- BaMgCu in P4/nmm, No. 129, +2% biaxial strain in the (001) plane: DFT-LDA average DOS within approximately ±0.2 eV of the Fermi level 0.756 states/eV per atom
- MgRuPtIn in P4/mmm, No. 123: SevenNet-0 (machine-learned potential) (remark: doubtful: it relaxed to a cell whose proportions differ from the given one's by over 8%) GH 32.71 GPa, Young's modulus (Voigt–Reuss–Hill average) 90.80 GPa, C11 178.3 GPa, C12 88.42 GPa, C13 132.0 GPa, C33 167.7 GPa
- ScTeCl in Pmmn, No. 59: B1WC theoretical minimum direct band gap 1.521 eV
- HNiOCl in Cm, No. 8, spins parallel: BLYP theoretical Eg 1.00 eV
- WMo2Ni in R-3m, No. 166: DFT (PBEsol) theoretical Eg 0.00 eV
- Pb6SSeTe4 in Cm, No. 8, -3% biaxial strain in the (100) plane, other dimensions held: HSE06 hybrid DFT average nearest-neighbor distance 3.050 Å, minimum first-shell distance around Se 2.997 Å, maximum first-shell bond length around selenium 3.224 Å
- Ag2B2SSe3 in C2, C2 order with 33% unlike pairs: r2SCAN meta-GGA (remark: doubtful) directionally averaged hole effective mass (harmonic mean) 0.822 mₑ
- MgDy2S3 in P-3m1, No. 164: DFT (PBEsol) average DOS within approximately ±0.2 eV of the Fermi level 1.942 states/eV per atom, spin polarisation of the electronic states near the Fermi level -90.91 %, maximum spin magnetic moment on a single atom 4.518 μ_B
- RbNa2Li3P2 in R-3m, No. 166: HSE06 hybrid DFT heat of formation -0.47 eV atom⁻¹
- Ti3Pt2NiSi3 in Cc, No. 9: r2SCAN meta-GGA directionally averaged hole effective mass (harmonic mean) 0.869 mₑ, energy relative to the Imm2 ordering 0.189 meV per atom
- YInPt2O7 in Imma: HSE06 hybrid DFT theoretical minimum direct band gap 3.718 eV
- HfMnIr2 in Fm-3m, No. 225: DFT (PBEsol) volume per atom 15.5 Å³ per atom
- Mg2Ge2SbPAs2 in P1, No. 1: r2SCAN meta-GGA directionally averaged hole effective mass (harmonic mean) 0.195 mₑ
- Mn2NiGa3 in P4/mmm, No. 123: MACE-MPA-0 (machine-learned potential) heat of formation -0.22 eV atom⁻¹
- NaCuIn2Se4 in Ama2: DFT (PBEsol) heat of formation -0.50 eV atom⁻¹
- Ca3Sc3Sn2TaO14 in P321, No. 150: DFT (PBEsol) directionally averaged hole effective mass (harmonic mean) 1.703 mₑ
- MnPd4Cu in P-1, No. 2: r2SCAN meta-GGA average DOS within approximately ±0.4 eV of the Fermi level 0.683 states/eV per atom, maximum spin magnetic moment on a single atom 4.222 μ_B
- Bi4P3Se in Pm, No. 6: HSE06 hybrid DFT (remark: doubtful: it relaxed to a cell whose proportions differ from the given one's by over 8%) theoretical Eg 0.00 eV
- In3Al3PSb5 in Pmm2, on the lattice of In3Ga3PSb5: DFT (PBEsol) R at 589 nm 71.70 %, real refractive index (589 nm) 3.298, imaginary part of the refractive index at 589 nm 5.305, imaginary part of the refractive index at 193 nm 2.290
- MnRh5Au2 in I4/mmm: MACE-MPA-0 (machine-learned potential) (remark: not the ground state) GH 74.02 GPa, Young's modulus (Voigt–Reuss–Hill average) 196.0 GPa, C11 255.1 GPa, C12 157.1 GPa, C13 147.1 GPa, C33 253.8 GPa
- MgSn2I6 in C2/m, No. 12: r²SCAN+rVV10 me* 0.44 mₑ
- Rb5CuBiAs in R3m, No. 160: ωB97X theoretical minimum direct band gap 4.620 eV
- MnCo2Ni5 in Cmmm: WC theoretical Eg 0.00 eV
- BaAs3 in C2/m, No. 12: r2SCAN meta-GGA average DOS within approximately ±0.2 eV of the Fermi level 0.055 states/eV per atom
- Co4Pt4Ni in I4/mmm, No. 139: EAM (force field) C44 88.72 GPa, ν_VRH 0.376, longitudinal wave velocity of the polycrystalline aggregate 4.374 km s⁻¹, isotropic aggregate VS 1.952 km s⁻¹, θD from the mean sound velocity 281.8 K
- FeSnSi2 in Cmcm: r2SCAN meta-GGA theoretical density 6.475 g/cm3, average nearest-neighbor distance 2.459 Å, cell length a 3.684 Å, lattice parameter b 8.602 Å, length of lattice vector c 7.468 Å, ⟨dNN⟩ (Sn site, 13-fold coordination) 2.876 Å
- Rh2Al3 in I4/mmm: LAK volume per atom 14.0 Å³ per atom
- La4GePTe2 in Imma, No. 74, Imma order with 46% unlike pairs: SOGGA average DOS within approximately ±0.4 eV of the Fermi level 0.354 states/eV per atom
- Ni5Cu3 in Cmmm: MACE-MPA-0 (machine-learned potential) lowest q = 0 optical phonon frequency ν_opt (minus sign if imaginary) 124.4 1/cm
- Na2SeS in P63mc, -1.6% biaxial strain in the (10-10) plane: DSH theoretical minimum direct band gap 2.538 eV
- RbMgCrCl6 in P312, No. 149, spins alternating (10-11) planes: HSE06 hybrid DFT theoretical Eg 4.28 eV
- Ag4CuAuBi2Te8 in I-4m2, No. 119: MS-B86bl average DOS within approximately ±0.4 eV of the Fermi level 0.580 states/eV per atom